Computed values

When monoclinic BaNiSe2O6 (C2/c) is calculated with r²SCAN+U, the μ_0M_s is 0.15 T.
We ran r²SCAN+U on trigonal VMn2Tl3F9 (P-3m1) and found that its μ_0M_s is 0.15 T.
When triclinic C12H12CuN10O6 (P-1) is calculated with r²SCAN+rVV10, the μ_0M_s is 0.029 T.
When cubic CeTlFr2F6 (Fm-3m) is calculated with r²SCAN+U, the μ_0M_s is 0.048 T.
We ran r²SCAN on UMo6S8 (R-3) and found that its μ_0M_s is 0.092 T and its P(EF) is 48 %.
When K4AcPu3O12 (C2/m) is calculated with r²SCAN+U, the μ_0M_s is 0.25 T.
We ran r²SCAN on MnPdRh2S8 (P2/m) and found that its μ_0M_s is 0.19 T and its P(EF) is -8 %.
When rhombohedral Ta3NpLi4N8 (R-3m) is calculated with r²SCAN, the μ_0M_s is 0.13 T and the P(EF) is 100 %.
We ran r²SCAN on rhombohedral RbCs4F6 (R-3c) and found that its μ_0M_s is 0.042 T.
We ran r²SCAN on cubic InMnCu2 (Fm-3m) and found that its μ_0M_s is 0.80 T and its P(EF) is -23 %. Experiment gives InMnCu2 (Fm-3m) a saturation magnetisation of 0.77 T (low temperature, T to 0 K).
We ran r²SCAN on Fe6Ga2Al (C2/m) and found that its μ_0M_s is 1.57 T and its P(EF) is -12 %.
We ran r²SCAN on tetragonal InNi4Yb7Ge12 (P4/m) and found that its μ_0M_s is 0.007 T and its P(EF) is -8 %.
When tetragonal AuPtNi2 (P4/mmm) is calculated with r²SCAN, the μ_0M_s is 0.42 T and the P(EF) is -65 %.
When monoclinic UNa2Rb3S6 (C2/m) is calculated with r²SCAN+rVV10, the μ_0M_s is 0.035 T and the P(EF) is -99 %.
We ran r²SCAN+U+rVV10 on monoclinic MnK2RbCl6 (P2_1/c) and found that its μ_0M_s is 0.16 T.
When monoclinic Au4CaBa8 (C2/m) is calculated with r²SCAN, the μ_0M_s is 0.013 T and the P(EF) is 8 %.